Simulation summary

At the r²SCAN level, orthorhombic Sc6RuRh5 (space group Cmmm) shows a N(EF) of 0.24 per eV per atom.
According to r²SCAN, orthorhombic Ti3GeN (space group Cmcm) has a N(EF) of 0.47 per eV per atom.
According to r²SCAN, tetragonal NbPdGa2 (space group P4/mmm) has a N(EF) of 0.41 per eV per atom.
According to r²SCAN, orthorhombic ordered Sr0.25Ca0.75Ag (space group Pmm2) has a N(EF) of 0.61 per eV per atom.
At the r2SCAN+rVV10 level, Ti2VS6 (space group P-1) shows a N(EF) of 0.12 per eV per atom.
At the r²SCAN level, tetragonal WNi4Pt4 (space group I4/mmm) shows a N(EF) of 1.00 per eV per atom.
According to r²SCAN, hexagonal AlB2 (space group P6/mmm) has a N(EF) of 0.12 per eV per atom.
At the r²SCAN level, cubic ScNi4Ir (space group F-43m) shows a N(EF) of 1.13 per eV per atom.
At the r²SCAN level, tetragonal La2RuIr3As4 (space group P-4m2) shows a N(EF) of 0.40 per eV per atom.
According to r²SCAN, tetragonal La2Ta2O5Se2 (space group I4/mmm) has a N(EF) of 0.28 per eV per atom.
At the r²SCAN level, CaBiIrO6 (space group P-31c) shows a N(EF) of 0.28 per eV per atom.
At the r²SCAN level, tetragonal TiTaSn4 (space group I4/mcm) shows a N(EF) of 0.63 per eV per atom.
According to r²SCAN, monoclinic Nb2Cr3B4 (space group P2_1/c) has a N(EF) of 0.49 per eV per atom.
At the r²SCAN level, orthorhombic Mn2Zn6Al (space group Fmmm) shows a N(EF) of 0.39 per eV per atom.
At the r²SCAN level, NbWB (space group Cmcm) shows a N(EF) of 0.30 per eV per atom.
According to r²SCAN, monoclinic Mg13Ir (space group C2/m) has a N(EF) of 0.31 per eV per atom.